Compound  Space group  Case  Method  Remark  Result
TaNiP2  Pnma  at the r2SCAN equilibrium geometry, lattice constants ordered b < a < c  r2SCAN + spin-orbit coupling  -  ρλ along the a axis at constant λ 21.7 ×10⁻¹⁶ Ω m²; product of bulk resistivity and electron mean free path for current along b, with constant mean free path 25.0 ×10⁻¹⁶ Ω m²; resistivity–mean free path product for transport along c, constant-λ approximation 38.3 ×10⁻¹⁶ Ω m²; ρλ (constant λ, from direction-averaged σ) 26.7 ×10⁻¹⁶ Ω m²
LaRhIn2  Cmcm  after r2SCAN structural relaxation, unit cell with a < c < b  r2SCAN meta-GGA  -  ρλ along the a axis at constant λ 22.1 ×10⁻¹⁶ Ω m²; product of bulk resistivity and electron mean free path for current along b, with constant mean free path 20.8 ×10⁻¹⁶ Ω m²; resistivity–mean free path product for transport along c, constant-λ approximation 17.3 ×10⁻¹⁶ Ω m²; ρλ (constant λ, from direction-averaged σ) 19.9 ×10⁻¹⁶ Ω m²
HfCu2P2  P-3m1  r2SCAN structure  r2SCAN + spin-orbit coupling  -  ρλ along the a axis at constant λ 54.9 ×10⁻¹⁶ Ω m²; resistivity–mean free path product for transport along c, constant-λ approximation 37.7 ×10⁻¹⁶ Ω m²; ρλ (constant λ, from direction-averaged σ) 47.6 ×10⁻¹⁶ Ω m²
inverse perovskite Ba3PbO  Pm-3m  cell and coordinates from the r²SCAN meta-GGA  LAK  without dispersion, so weakly bound layers or chains may lie too far apart; its Fermi surface is small, so slight doping could change this greatly; it has a gap, or nearly one, in some functional, so may be no metal  resistivity–mean free path product, constant-λ approximation 528 ×10⁻¹⁶ Ω m²
Zr3Te  I-4  r2SCAN structure  LAK  -  ρλ along the a axis at constant λ 39.4 ×10⁻¹⁶ Ω m²; resistivity–mean free path product for transport along c, constant-λ approximation 59.2 ×10⁻¹⁶ Ω m²; ρλ (constant λ, from direction-averaged σ) 44.3 ×10⁻¹⁶ Ω m²
PtHg2  P4/mmm  cell and coordinates from the r²SCAN meta-GGA  LAK  the lattice has imaginary phonons at 295 K in one or more functionals  ρλ along the a axis at constant λ 12.4 ×10⁻¹⁶ Ω m²; resistivity–mean free path product for transport along c, constant-λ approximation 15.6 ×10⁻¹⁶ Ω m²; ρλ (constant λ, from direction-averaged σ) 13.4 ×10⁻¹⁶ Ω m²
TaNi2TeSe  Pnma  r2SCAN structure, axes b < a < c  r2SCAN meta-GGA  without dispersion, so weakly bound layers or chains may lie too far apart  ρλ along the a axis at constant λ 12.9 ×10⁻¹⁶ Ω m²; product of bulk resistivity and electron mean free path for current along b, with constant mean free path 16.7 ×10⁻¹⁶ Ω m²; resistivity–mean free path product for transport along c, constant-λ approximation 588 ×10⁻¹⁶ Ω m²; ρλ (constant λ, from direction-averaged σ) 21.5 ×10⁻¹⁶ Ω m²
LuPt2Si  Pnma  DFT structure at the r2SCAN level, a axis longest and c shortest  HSE06 hybrid DFT  -  ρλ along the a axis at constant λ 39.0 ×10⁻¹⁶ Ω m²; product of bulk resistivity and electron mean free path for current along b, with constant mean free path 18.4 ×10⁻¹⁶ Ω m²; resistivity–mean free path product for transport along c, constant-λ approximation 20.1 ×10⁻¹⁶ Ω m²; ρλ (constant λ, from direction-averaged σ) 23.1 ×10⁻¹⁶ Ω m²
Mg3Hg  P63/mmc  cell and coordinates from the r²SCAN meta-GGA  r2SCAN + spin-orbit coupling  -  ρλ along the a axis at constant λ 19.5 ×10⁻¹⁶ Ω m²; resistivity–mean free path product for transport along c, constant-λ approximation 25.6 ×10⁻¹⁶ Ω m²; ρλ (constant λ, from direction-averaged σ) 21.2 ×10⁻¹⁶ Ω m²
YAl2Ge2  P-3m1  cell and coordinates from the r²SCAN meta-GGA  DFT (PBEsol)  -  ρλ along the a axis at constant λ 12.9 ×10⁻¹⁶ Ω m²; resistivity–mean free path product for transport along c, constant-λ approximation 78.4 ×10⁻¹⁶ Ω m²; ρλ (constant λ, from direction-averaged σ) 17.9 ×10⁻¹⁶ Ω m²
ScAu  Pm-3m  cell and coordinates from the r²SCAN meta-GGA  DFT (PBEsol)  the lattice has imaginary phonons at 295 K in one or more functionals  resistivity–mean free path product, constant-λ approximation 9.24 ×10⁻¹⁶ Ω m²
niobium subcarbide (Nb2C)  P-3m1  cell and coordinates from the r²SCAN meta-GGA  DFT (PBEsol)  the lattice has imaginary phonons at 295 K in one or more functionals  ρλ along the a axis at constant λ 20.4 ×10⁻¹⁶ Ω m²; resistivity–mean free path product for transport along c, constant-λ approximation 19.9 ×10⁻¹⁶ Ω m²; ρλ (constant λ, from direction-averaged σ) 20.2 ×10⁻¹⁶ Ω m²
RbTe6  C2/c  at the r2SCAN equilibrium geometry, lattice constants ordered b < a < c  r2SCAN + spin-orbit coupling  without dispersion, so weakly bound layers or chains may lie too far apart  ρλ (constant λ, from direction-averaged σ) 40.7 ×10⁻¹⁶ Ω m²
LaNi2Si  R-3m  r2SCAN structure  r2SCAN + spin-orbit coupling  -  ρλ along the a axis at constant λ 9.27 ×10⁻¹⁶ Ω m²; resistivity–mean free path product for transport along c, constant-λ approximation 26.1 ×10⁻¹⁶ Ω m²; ρλ (constant λ, from direction-averaged σ) 11.8 ×10⁻¹⁶ Ω m²
NiAs-type scandium monotelluride  P63/mmc  cell and coordinates from the r²SCAN meta-GGA  DFT (PBEsol)  without dispersion, so weakly bound layers or chains may lie too far apart  ρλ along the a axis at constant λ 25.3 ×10⁻¹⁶ Ω m²; resistivity–mean free path product for transport along c, constant-λ approximation 12.8 ×10⁻¹⁶ Ω m²; ρλ (constant λ, from direction-averaged σ) 19.1 ×10⁻¹⁶ Ω m²
NbRhSi  Pnma  at the r2SCAN equilibrium geometry, lattice constants ordered b < a < c  LAK  -  ρλ along the a axis at constant λ 58.4 ×10⁻¹⁶ Ω m²; product of bulk resistivity and electron mean free path for current along b, with constant mean free path 43.5 ×10⁻¹⁶ Ω m²; resistivity–mean free path product for transport along c, constant-λ approximation 55.7 ×10⁻¹⁶ Ω m²; ρλ (constant λ, from direction-averaged σ) 51.7 ×10⁻¹⁶ Ω m²
CaPtAs  I41md  cell and coordinates from the r²SCAN meta-GGA  r2SCAN + spin-orbit coupling  -  ρλ along the a axis at constant λ 19.6 ×10⁻¹⁶ Ω m²; resistivity–mean free path product for transport along c, constant-λ approximation 45.9 ×10⁻¹⁶ Ω m²; ρλ (constant λ, from direction-averaged σ) 24.2 ×10⁻¹⁶ Ω m²
CaPtIn2  Cmcm  after r2SCAN structural relaxation, unit cell with a < c < b  r2SCAN + spin-orbit coupling  -  ρλ along the a axis at constant λ 15.2 ×10⁻¹⁶ Ω m²; product of bulk resistivity and electron mean free path for current along b, with constant mean free path 24.1 ×10⁻¹⁶ Ω m²; resistivity–mean free path product for transport along c, constant-λ approximation 14.0 ×10⁻¹⁶ Ω m²; ρλ (constant λ, from direction-averaged σ) 16.8 ×10⁻¹⁶ Ω m²
Nb2OsB2  P4/mnc  cell and coordinates from the r²SCAN meta-GGA  DFT (PBEsol)  -  ρλ along the a axis at constant λ 17.6 ×10⁻¹⁶ Ω m²; resistivity–mean free path product for transport along c, constant-λ approximation 16.7 ×10⁻¹⁶ Ω m²; ρλ (constant λ, from direction-averaged σ) 17.3 ×10⁻¹⁶ Ω m²
ZrMoGe  Pnma  at the r2SCAN equilibrium geometry, lattice constants ordered b < a < c  DFT (PBEsol)  -  ρλ along the a axis at constant λ 17.5 ×10⁻¹⁶ Ω m²; product of bulk resistivity and electron mean free path for current along b, with constant mean free path 27.0 ×10⁻¹⁶ Ω m²; resistivity–mean free path product for transport along c, constant-λ approximation 20.4 ×10⁻¹⁶ Ω m²; ρλ (constant λ, from direction-averaged σ) 21.0 ×10⁻¹⁶ Ω m²
ε-Cu3Sn  Pmmn  after r2SCAN structural relaxation, unit cell with a < c < b  HSE06 hybrid DFT  -  ρλ along the a axis at constant λ 9.60 ×10⁻¹⁶ Ω m²; product of bulk resistivity and electron mean free path for current along b, with constant mean free path 9.74 ×10⁻¹⁶ Ω m²; resistivity–mean free path product for transport along c, constant-λ approximation 10.6 ×10⁻¹⁶ Ω m²; ρλ (constant λ, from direction-averaged σ) 9.95 ×10⁻¹⁶ Ω m²
MgIr3Si7  R-3c  cell and coordinates from the r²SCAN meta-GGA  HSE06 hybrid DFT  -  ρλ along the a axis at constant λ 26.4 ×10⁻¹⁶ Ω m²; resistivity–mean free path product for transport along c, constant-λ approximation 28.7 ×10⁻¹⁶ Ω m²; ρλ (constant λ, from direction-averaged σ) 27.1 ×10⁻¹⁶ Ω m²
Pt3Bi2Se2  I213  r2SCAN structure  LAK  -  resistivity–mean free path product, constant-λ approximation 32.7 ×10⁻¹⁶ Ω m²
TaRhGe  Pnma  at the r2SCAN equilibrium geometry, lattice constants ordered b < a < c  HSE06 hybrid DFT  -  ρλ along the a axis at constant λ 79.0 ×10⁻¹⁶ Ω m²; product of bulk resistivity and electron mean free path for current along b, with constant mean free path 57.2 ×10⁻¹⁶ Ω m²; resistivity–mean free path product for transport along c, constant-λ approximation 86.2 ×10⁻¹⁶ Ω m²; ρλ (constant λ, from direction-averaged σ) 71.9 ×10⁻¹⁶ Ω m²
ZrNi2Al5  I4/mmm  -  TASK  not checked against measurements  ρλ along the a axis at constant λ 13.5 ×10⁻¹⁶ Ω m²; resistivity–mean free path product for transport along c, constant-λ approximation 36.5 ×10⁻¹⁶ Ω m²; ρλ averaged over directions at constant λ 17.1 ×10⁻¹⁶ Ω m²
Cu3Au-type ScIr3  -  cell and coordinates from the r²SCAN meta-GGA  HSE06 hybrid DFT  -  resistivity–mean free path product, constant-λ approximation 7.24 ×10⁻¹⁶ Ω m²
Zr5GeSb3  P63/mcm  cell and coordinates from the r²SCAN meta-GGA  DFT (PBEsol)  -  ρλ along the a axis at constant λ 32.6 ×10⁻¹⁶ Ω m²; resistivity–mean free path product for transport along c, constant-λ approximation 19.2 ×10⁻¹⁶ Ω m²; ρλ (constant λ, from direction-averaged σ) 26.4 ×10⁻¹⁶ Ω m²
CaCoSi  P4/nmm  cell and coordinates from the r²SCAN meta-GGA  HSE06 hybrid DFT  without dispersion, so weakly bound layers or chains may lie too far apart  ρλ along the a axis at constant λ 18.0 ×10⁻¹⁶ Ω m²; resistivity–mean free path product for transport along c, constant-λ approximation 14.8 ×10⁻¹⁶ Ω m²; ρλ (constant λ, from direction-averaged σ) 16.8 ×10⁻¹⁶ Ω m²
ZrOsSi  Pnma  at the r2SCAN equilibrium geometry, lattice constants ordered b < a < c  r2SCAN + spin-orbit coupling  it has a gap, or nearly one, in some functional, so may be no metal  ρλ along the a axis at constant λ 158 ×10⁻¹⁶ Ω m²; product of bulk resistivity and electron mean free path for current along b, with constant mean free path 171 ×10⁻¹⁶ Ω m²; resistivity–mean free path product for transport along c, constant-λ approximation 126 ×10⁻¹⁶ Ω m²; ρλ (constant λ, from direction-averaged σ) 149 ×10⁻¹⁶ Ω m²
Hf2NiP  P21/m  at the r2SCAN equilibrium geometry, lattice constants ordered b < a < c  LAK  -  ρλ (constant λ, from direction-averaged σ) 20.2 ×10⁻¹⁶ Ω m²
Pt2B  P63/mmc  r2SCAN structure  LAK  the lattice has imaginary phonons at 295 K in one or more functionals  ρλ along the a axis at constant λ 8.44 ×10⁻¹⁶ Ω m²; resistivity–mean free path product for transport along c, constant-λ approximation 9.95 ×10⁻¹⁶ Ω m²; ρλ (constant λ, from direction-averaged σ) 8.89 ×10⁻¹⁶ Ω m²
Ag5Pb2O6  P-31m  cell and coordinates from the r²SCAN meta-GGA  LAK  -  ρλ along the a axis at constant λ 41.9 ×10⁻¹⁶ Ω m²; resistivity–mean free path product for transport along c, constant-λ approximation 80.4 ×10⁻¹⁶ Ω m²; ρλ (constant λ, from direction-averaged σ) 49.9 ×10⁻¹⁶ Ω m²